First-principles data

[r²SCAN+rVV10 with HSE06 band edges] Fm-3m NaH(100) on F-43m InSb(110): valence band offset ΔE_v (positive if lower in InSb) = -2.14 eV, conduction band offset ΔE_c (positive if lower in InSb) = 2.66 eV
[r²SCAN+rVV10] V(110) bonded to K2NiF4-structured Sr2TiO4(001) (remark: this method failed a lab check: a work of adhesion's change between two substrates): ideal work of separation = 1.64 J/m2, effective work of adhesion min(W_sep, 2γ_metal) = 1.64 J/m2, contact angle (CA) = 116 deg